Computed values

crystal, symmetry, functional, remark, B/G, longitudinal sound velocity v_L [km/s], transverse elastic wave velocity v_t [km/s], average sound velocity [km/s], Debye temp. [K], glass limit of κ_lat [W/m-K]
Ba4NTe2, #139, r²SCAN+rVV10, "metallic, and in good metals electrons carry most of the heat", 2.77, 3.11, 1.54, 1.72, 155, 0.31
ZrGd3O, #221, r2SCAN, "metallic, and in good metals electrons carry most of the heat", 1.69, 3.76, 2.16, 2.40, 249, 0.55